DFT results

coincidence interface of Rh(111) with Ta-terminated WC-type TaN(0001), matched at 16:13 surface cells, rotated by 13.9°, TaN strained by 1.5% and 1.5%
functional: DFT-r2SCAN
remark: an idealized interface
shortest Rh-N distance across the interface: 3.60 Å
shortest Rh-Ta distance across the interface: 2.46 Å